{"formula": "hydroxylated monoclinic HfO2(-111), with 2.3 terminal OH and 2.3 bridging OH per nm²", "case": "surface O atom (bonded to 3 Hf, and to Si of the adsorbate; 1.2 Å below the adsorbate-free surface's top heavy atom) beside intact adsorbed Si(OEt)4, coverage 0.76 per nm²", "xc": "r2SCAN+rVV10", "shortest bond length O-Hf [Å]": 2.21, "longest bond length O-Hf [Å]": 2.34, "bond length O-Si (to the adsorbate) [Å]": 1.83}